First-principles data

Q: What does r2SCAN+SOC give for Ag3 P1 S2 Te2 (space group No. 5) (remark: doubtful: it includes the strain energy of another functional's geometry)?
A: The formation enthalpy is -0.12 eV atom⁻¹.

Q: What does HSE06 give for FePd2Cu (space group Fmmm)?
A: The magnetization M is 1.04 μB/atom.

Q: What does LDA give for B2 RhAl (space group No. 221) (biaxially strained by -2% in the (111) plane)?
A: The computed band-gap energy is 0.00 eV.

Task: estimate the PBEsol result for Al2 Cd2 Te6 Zn1 (space group No. 1).
Answer: cell volume per atom 31.9 Å³/atom

Task: estimate the mBEEF result for GdMoN3 (space group Cmcm).
Answer: maximum spin magnetic moment on a single atom 6.820 μ_B

Q: What does r2SCANh give for Se4 Tl2 Zn1 (space group No. 82) (in the ZnIn<sub>2</sub>Se<sub>4</sub> lattice)?
A: The computed band-gap energy is 1.06 eV.

Task: estimate the BLYP result for As2 La1 Ni2 (space group No. 139) (biaxially strained by -1.5% in the (001) plane).
Answer: computed band-gap energy 0.00 eV

Q: What does r²SCAN give for As2 Ga2 In3 P3 (space group No. 44) (biaxially strained by +2% in the (001) plane) (remark: without LO-TO splitting)?
A: The highest optical phonon frequency at Γ is 333 1/cm.

Q: What does PBEsol give for Ba2 O6 Se1 Zn1 (space group No. 225) (biaxially strained by +1.2% in the (001) plane) (remark: without LO-TO splitting)?
A: The highest optical phonon frequency at Γ is 611 1/cm.

Task: estimate the HSE12 result for Ba3 Hf4 O12 Sr1 (space group No. 38) (biaxially strained by +2.4% in the (001) plane).
Answer: computed lowest direct band-gap energy E<sub>dir</sub> 5.631 eV

Task: estimate the sX-LDA result for CuAu-ordered CuAlS<sub>2</sub> (at 6 GPa).
Answer: computed band-gap energy 2.86 eV
Measurements on CuAlS2 (chalcopyrite, I-42d) at ambient pressure find a band gap of 3.5 eV.

Q: What does PBEsol give for W2ZnS4 (space group Fd-3m) (remark: without LO-TO splitting)?
A: The highest optical phonon frequency at Γ is 443 1/cm.

Q: What does r²SCAN give for GaBNP (space group Pmc21) (-1.2% uniaxial strain along [100])?
A: The elastic strain energy is 1.746 meV atom⁻¹ and the uniaxial normal stress (compression negative) is -3.790 GPa.

Task: estimate the HSE06 result for ordered Ba<sub>0.25</sub>Ca<sub>0.75</sub>O (space group No. 65).
Answer: cell volume per atom 15.7 Å³/atom

Q: What does Stillinger-Weber (force field) give for Cd2 Hg1 Se3 (space group No. 9) (biaxially strained by -1.5% in the (001) plane)?
A: The lowest zone-center optical phonon frequency (negative if imaginary) is 60.48 1/cm.

Q: What does r²SCAN give for Cl5 F1 Ti1 Zr1 (space group No. 107) (remark: not the ground state)?
A: The crystal density is 2.513 g cm⁻³, the average nearest-neighbor distance is 2.310 angstrom, the unit-cell edge length a is 7.028 angstrom, the c-axis length is 8.974 angstrom, the average distance from F to its 2 nearest neighbors is 2.059 angstrom and the average distance from Cl to its 2 nearest neighbors is 2.479 angstrom.

Task: estimate the DD-r2SCANH result for zinc-blende SiGe (space group F-43m) (+0.75% uniaxial strain along [110]).
Answer: computed band-gap energy 1.04 eV
In the lab, Si0.5Ge0.5 (alloy, amorphous) shows an optical gap of 1.43 eV (film, hydrogenated a-Si,Ge:H, about 50 at.% Ge, magnetron sputtered, Tauc plot).

Q: What does r2SCAN+rVV10 give for Ni4MnGe3 (space group Im-3m) (remark: not the ground state)?
A: The formation enthalpy is -0.16 eV atom⁻¹.

Q: What does LDA give for As3 Ga2 In2 P1 (space group No. 156)?
A: The lowest zone-center optical phonon frequency (negative if imaginary) is 38.26 1/cm.

Task: estimate the r²SCAN result for Br3 Cs2 I1 Rb2 (space group No. 65).
Answer: cell volume per atom 47.8 Å³/atom

Task: estimate the mBJ result for Bi1 Ir1 Te1 (space group No. 29).
Answer: computed band-gap energy 0.56 eV

Task: estimate the PBEsol result for LuTaN2O (space group Ima2).
Answer: lowest zone-center optical phonon frequency (negative if imaginary) 67.02 1/cm, relative permittivity ε<sub>r</sub> (electronic contribution, averaged over directions) 10.34 and directionally averaged long-wavelength refractive index 3.216

Task: estimate the OFR2 result for Ba1 C1 O3 (space group No. 160) (biaxially strained by +1% in the (0001) plane).
Answer: computed lowest direct band-gap energy E<sub>dir</sub> 4.955 eV

Task: estimate the r²SCAN result for Be1 Se1 Te1 Zn1 (space group No. 156) (at 0.5 GPa).
Answer: computed lowest direct band-gap energy E<sub>dir</sub> 1.860 eV

Task: estimate the OFR2 result for Ga1 P3 Sb2 (space group No. 146).
Answer: D(E) averaged from about 0.4 eV below to about 0.4 eV above E<sub>F</sub> 0.350 states/eV per atom

Task: estimate the HSE06 result for FeMn (space group Pm-3m).
Answer: D(E) averaged from about 0.2 eV below to about 0.2 eV above E<sub>F</sub> 0.655 states/eV per atom, spin polarization near E<sub>F</sub> -62.31 % and maximum spin magnetic moment on a single atom 4.054 μ_B

Task: estimate the r²SCAN result for Pt3RhCu2Al6 (space group I4mm).
Answer: D(E) averaged from about 0.4 eV below to about 0.4 eV above E<sub>F</sub> 0.326 states/eV per atom and highest zone-center phonon frequency of the computed cell 345.3 1/cm

Task: estimate the HSE06 result for Ca2 Li1 O1 P1 (space group No. 123).
Answer: computed lowest direct band-gap energy E<sub>dir</sub> 1.251 eV

Q: What does PET-OMat-S (machine-learned potential) give for Cu7Al (space group Fm-3m)?
A: The formation enthalpy is -0.09 eV atom⁻¹.

Q: What does HSE06 give for Ge2Sn4SiC (space group Amm2) (-1.6% uniaxial strain along [100])?
A: The cell volume per atom is 24.7 Å³/atom.

Q: What does MS2 give for monoclinic BaBiO<sub>3</sub> (space group No. 12) (remark: doubtful: the gap is so narrow that the bands may be crossed or inverted)?
A: The computed band-gap energy is 0.13 eV.

Q: What does HSE06 give for ordered Ge<sub>0.875</sub>Sn<sub>0.125</sub> (space group No. 8)?
A: The cell volume per atom is 24.4 Å³/atom.